F-terminated amorphous HfO₂ (6.7 F nm⁻²), surface Hf atom (bonded to 5 O and F, and to C of the adsorbate; 3.4 Å below the adsorbate-free surface's top heavy atom) beside intact adsorbed Ru(EtCp)2, surface concentration Γ = 0.84 nm⁻²
functional: r²SCAN on r²SCAN+rVV10 geometries
remark: one small patch, and a learned potential made the glass; the surface is metastable, as it has a lower form; less sure, as electrons probably drifted into a level that the hole pulls down
Bader charge of Hf with the core hole (hole charge included): 2.73 e

rhombohedral lanthanum aluminum oxide (R3̄c), N_O, total magnetic moment 1 μB for q = 0 and 0 μB for q = -1
functional: DD-r²SCAN
acceptor level (0/1−) above Ev: 2.52 eV
acceptor level (0/1−) below Ec: 3.72 eV

the aqueous cleavage of the Si-N bond of SiF3-NHSiH3 (a cluster model of silicon nitride) by H3PO4, 3 further explicit waters, etchant at 1 mol/L, associative path
functional: DLPNO-CCSD(T)/CBS//B3LYP-D4 plus ωB97M-V/SMD solvation
remark: this method missed its lab check
ΔG(INT1, adduct) at 25 °C relative to separated reactants: 22.3 kJ mol⁻¹

O/Pt(111) adlayer, O areal density 14.8 atoms nm⁻²
functional: rev-vdW-DF2
remark: this method missed its lab check on pure metals; metastable, as a structure with a displaced host atom lies over 1 eV lower
per-O average adsorption energy relative to gaseous H₂O minus gaseous H₂, negative if exothermic: 2.06 eV

hexagonal lanthanum(III) oxide (P3̄m1), (Y_La + Al_La) complex, charge +1, spin 1/2, about C1 symmetry, nucleus: La with 7 O at 2.37 to 2.87 Å, 2.58 Å from the atom with the most spin
functional: HSE06
remark: a lower, rearranged state exists; the isotropic part lacks core polarization
smallest-magnitude principal value of the ¹³⁹La hyperfine tensor: -14.9 MHz
intermediate-magnitude principal value of the HFC tensor A(¹³⁹La): -16.2 MHz
¹³⁹La A-tensor principal component (largest in magnitude): -20.1 MHz

zinc-blende gallium(III) arsenide, Au_Ga, charge 0, spin 1, about C3v symmetry, nucleus: As with 3 Ga at 2.42 to 2.43 Å and 1 Au at 2.47 Å, 2.47 Å from the atom with the most spin
functional: DD-PBE0 on HSE06 geometries
remark: the ground state is unsure; sensitive to the k-mesh; rough, as it's sensitive to the k-mesh; the isotropic part lacks core polarization
Fermi contact hyperfine constant of ⁷⁵As: -16.9 MHz
⁷⁵As anisotropic HFCC (A∥ − A_iso)/2: -4.79 MHz

Ga₂O₃ with an amorphous structure, Ga atom (with a share of the trapped electrons; neighbours O at 1.90, 1.91, 1.93 and 2.21 Å; nearest metal Ga at 2.48 Å; 1.76 Å from the defect) at an O vacancy with one H 2.6 Å away (charge -1; as H on metal; the missing O was bonded to 4 Ga; the metals nearest to the vacant site are Ga at 1.5 Å, Ga at 1.8 Å, Ga at 2.3 Å, Ga at 2.3 Å and Ga at 3.3 Å)
functional: r²SCAN
remark: such values missed their lab check; a learned potential made the glass; metals trap two of the electrons
C_Q(⁷¹Ga): -19.9 MHz
asymmetry parameter η of the electric field gradient tensor: 0.13

gas-phase abstraction pathway from Ta(CH₃)₃Cl₂ + CH₃ to Ta(CH₃)₃Cl + CH₃Cl
functional: transition-state theory with Eckart tunneling on ωB97M-V//ωB97X-D3(BJ)
remark: not checked against measurements; strong spin-orbit coupling is left out
log₁₀ reaction probability per collision (100 °C, high-pressure limit): -15.5
log₁₀ reaction probability per collision (200 °C, high-pressure limit): -12.9
log₁₀ reaction probability per collision (300 °C, high-pressure limit): -11.2
log₁₀ reaction probability per collision (400 °C, high-pressure limit): -10.0